[PBE] matlockite-type BaFI, [110] axis strained by -2.25%, remaining dimensions unchanged: mean distance to the nearest neighbour = 2.980 Å, shortest distance from Ba to its first shell of neighbours = 2.696 Å, longest distance from Ba to its first shell of neighbours = 2.696 Å
[PBE] Fe2CoPt (Pmmm, No. 47), using the Fe2CoNi cell parameters: magnetic moment = 1.31 μB/atom